DFT results

## PdAuIn2 in P4/mmm, at 10 GPa
vdW-DF3-opt2 results
volume: 17.4 Å3/atom

## N in P63/mmc, +3% uniaxial strain along [11-20]
HSE06+D3 results
remark: doubtful: two programs disagree under rev-vdW-DF2
volume: 21.9 Å3/atom

## In4NSb3 in P3m1
PBEsol results
volume: 29.4 Å3/atom

## In2Ga2BAs5 in I-4m2
HISS results
volume: 22.5 Å3/atom